compound; space group; case; method; remark; result
monoclinic ZrO₂; -; Mg–Ge complex (Mg_Zr–Ge_Zr), charge -1, spin 1/2, about C1 symmetry, nucleus: Zr with 7 O at 2.05 to 2.31 Å, 3.64 Å from the atom with the most spin; HSE06; this charge is never the stable one; "CQ(⁹¹Zr) -30.5 MHz; electric field gradient asymmetry parameter 0.45; integrated spin magnetization in the atom's Voronoi volume 0.000 electrons; PAW-sphere s spin population of the atom -0.001 electrons; d contribution to the site's PAW-sphere spin magnetisation -0.001 electrons"
hafnium zirconium oxide (HfZrO₄); Pc, #7; Si–C complex (Si_Hf–C_O), polar orthorhombic phase, Hf and Zr in alternate (001) planes, charge +1, spin 1/2, on the O site with 2 Hf and 1 Zr at a mean 2.11 Å, about C1 symmetry, nucleus: Zr with 7 O at 2.09 to 2.26 Å, 3.12 Å from the atom with the most spin; r2SCAN on HSE06 geometries; -; "CQ(⁹¹Zr) -37.9 MHz; integrated spin magnetization in the atom's Voronoi volume 0.011 electrons"